DFT results

DFT-r2SCAN predicts that Ga16La4Rh3 (space group P4/mmm) has a mean atoms-in-molecules (AIM) basin volume for La of 21.3 Å³, a mean atoms-in-molecules (AIM) basin volume for Rh of 20.7 Å³ and a mean atoms-in-molecules (AIM) basin volume for Ga of 18.8 Å³.
r²SCAN+rVV10 predicts that CoNiSe4 (space group P2/m) has a mean atoms-in-molecules (AIM) basin volume for Ni of 10.5 Å³, a mean atoms-in-molecules (AIM) basin volume for Co of 10.2 Å³ and a mean atoms-in-molecules (AIM) basin volume for Se of 21.6 Å³.
r²SCAN+rVV10 predicts that calcium antimonide (Ca3Sb2) (space group P-3m1) has a mean atoms-in-molecules (AIM) basin volume for Ca of 16.4 Å³ and a mean atoms-in-molecules (AIM) basin volume for Sb of 58.8 Å³.
DFT-r2SCAN gives Y3ScZn (space group Cmcm) a mean atoms-in-molecules (AIM) basin volume for Y of 24.9 Å³, a mean atoms-in-molecules (AIM) basin volume for Sc of 26.1 Å³ and a mean atoms-in-molecules (AIM) basin volume for Zn of 31.1 Å³.
r²SCAN+rVV10 gives As9Ba11In (space group Iba2) a mean atoms-in-molecules (AIM) basin volume for Ba of 29.1 Å³, a mean atoms-in-molecules (AIM) basin volume for In of 23.9 Å³ and a mean atoms-in-molecules (AIM) basin volume for As of 40.2 Å³.
DFT-r2SCAN predicts that GaPtTa6 (space group Pm-3) has a mean atoms-in-molecules (AIM) basin volume for Ta of 16.3 Å³, a mean atoms-in-molecules (AIM) basin volume for Pt of 22.7 Å³ and a mean atoms-in-molecules (AIM) basin volume for Ga of 16.9 Å³.
r²SCAN+rVV10 predicts that Cr2Te2BrCl (space group Pmm2) has a mean atoms-in-molecules (AIM) basin volume for Cr of 11.5 Å³, a mean atoms-in-molecules (AIM) basin volume for Te of 33.2 Å³, a mean atoms-in-molecules (AIM) basin volume for Br of 33.9 Å³ and a mean atoms-in-molecules (AIM) basin volume for Cl of 29.4 Å³.
DFT-r2SCAN gives Ce2InPt2 (space group P4/mbm) a mean atoms-in-molecules (AIM) basin volume for Ce of 20.0 Å³, a mean atoms-in-molecules (AIM) basin volume for Pt of 25.9 Å³ and a mean atoms-in-molecules (AIM) basin volume for In of 26.0 Å³.